compound & symmetry & functional & remark & highest phonon wavenumber at q = 0 (without LO–TO splitting) [cm⁻¹] \\
\hline
RbK4CuSb2 & R-3m & SevenNet-l3i5 (machine-learned potential) & without LO-TO splitting & 258 \\
MgSc2Sn2 & P4/mbm & DFT-PBEsol & without LO-TO splitting & 264 \\
Ag3Cu2Al2 & R3m & DFT-PBEsol & without LO-TO splitting & 298 \\
Ta2CoAl3 & P6_3/mmc & PET-OMat-S (machine-learned potential) & without LO-TO splitting & 522 \\
GaAlSb2 & Pmn21 & DFT-PBEsol & without LO-TO splitting & 312 \\
InGaS2 & C2/c & PET-OMAD-S (machine-learned potential) & without LO-TO splitting & 373 \\
Y4PdZn2Al & R-3m & DFT-PBEsol & without LO-TO splitting & 251 \\
AgCu3Al2 & P3m1 & EAM (force field) & without LO-TO splitting & 277 \\
Nb2Co2In & P4/mbm & DFT-PBEsol & without LO-TO splitting & 285 \\
V2IrTe6 & C2/m & DFT-PBEsol & without LO-TO splitting & 264 \\
Mg4PdBi & C2/c & PET-OMat-S (machine-learned potential) & without LO-TO splitting & 275 \\
Co5Ag3 & Imm2 & DFT-PBEsol & without LO-TO splitting & 273 \\
Rb3As2 & C2/c & DFT-PBEsol & without LO-TO splitting & 259 \\
Ag2AlBO4 & I-4 & MACE-MPA-0 (machine-learned potential) & without LO-TO splitting & 866 \\
ordered BaSn0.5Ge0.5 & Amm2 & DFT-PBEsol & without LO-TO splitting & 166 \\
ordered Tl2S0.5Se0.5 & C2/m & PET-OMat-S (machine-learned potential) & without LO-TO splitting & 165 \\
Cu2NiO3 & Pmmn & MACE-MPA-0 (machine-learned potential) & not the ground state; without LO-TO splitting & 501 \\
YCuZn & P-62m & PET-MAD-S 1.6 (machine-learned potential) & without LO-TO splitting & 179 \\
Rb2LaOsO6 & Fm-3m & MACE-MPA-0 (machine-learned potential) & without LO-TO splitting & 760 \\
PtAg3 & I4/mmm & DFT-PBEsol & without LO-TO splitting & 190 \\
RhCo3Pt2 & P-3m1 & PET-OMat-S (machine-learned potential) & without LO-TO splitting & 240 \\
GeGaSbSe & P3m1 & DFT (LDA) & doubtful: it relaxed to a cell whose proportions differ from the given one's by over 8%; without LO-TO splitting & 291 \\
La6ZnIn & I4/mmm & DFT-PBEsol & without LO-TO splitting & 136 \\
ScCoPtGa & F-43m & PET-OMat-S (machine-learned potential) & without LO-TO splitting & 261 \\